Q: What does RPBE give for volume diffusion of Ge in fcc Rh (remark: the same calculation in r2SCAN missed its lab check)?
A: The substitutional Ge energy relative to the most stable Ge site there is 0.00 eV and the energy of the Ge_Rh–v_Rh pair above the most favourable Ge configuration there is 1.49 eV.